Q: What does DFT-r2SCAN give for Rh13Al2 (space group P-1)?
A: The plasma frequency is 3.26 eV, the rms Fermi velocity is 2.36 ×10⁵ m/s, the resistivity times mean free path is 12.3 ×10⁻¹⁶ Ω m², the lowest plasma frequency is 2.68 eV, the highest plasma frequency is 3.94 eV and the resistivity times mean free path along best axis is 9.45 ×10⁻¹⁶ Ω m².

Task: estimate the r2SCAN+rVV10 result for Hg2TeSe (space group I-42d).
Answer: states at the Fermi level 0.006 per eV per atom